Computed values

With r2SCAN with HSE06's shift, we obtain for As24Sb24Te29Se23 glass (remark: a learned potential made the glass; this method failed a lab check: Tauc gap, between like materials) a theoretical Tauc gap of 0.859 eV.
Calculations on amorphous Si71Al17Sr12 oxide with r2SCAN with HSE06's shift (remark: a learned potential made the glass) yield a theoretical Tauc gap of 6.82 eV and a refractive index at 633 nm of 1.525.
Calculations on amorphous Sn80In12W8 oxide with r2SCAN with HSE06's shift (remark: a learned potential made the glass) yield a theoretical Tauc gap of 2.67 eV and a refractive index at 633 nm of 2.084.
With r2SCAN with HSE06's shift, we obtain for 83.5Ta2O5–16.5TiO2 glass (mol%) (remark: a learned potential made the glass) a theoretical Tauc gap of 4.51 eV and a refractive index at 633 nm of 2.144.
With r2SCAN with HSE06's shift, we obtain for amorphous Y94Nb6 oxide (remark: a learned potential made the glass) a theoretical Tauc gap of 4.56 eV and a refractive index at 633 nm of 2.002.
Calculations on amorphous Si79B21 oxynitride with 29% N with r2SCAN with HSE06's shift (remark: a learned potential made the glass) yield a theoretical Tauc gap of 5.55 eV and a refractive index at 633 nm of 1.618.
Calculations on amorphous Si22Ge10Sb10Te58 with r2SCAN with HSE06's shift (remark: a learned potential made the glass; this method failed a lab check: Tauc gap, between like materials) yield a theoretical Tauc gap of 0.932 eV.
Calculations on Ge46Se38Te16 glass with r2SCAN with HSE06's shift (remark: a learned potential made the glass; this method failed a lab check: Tauc gap, between like materials) yield a theoretical Tauc gap of 0.672 eV.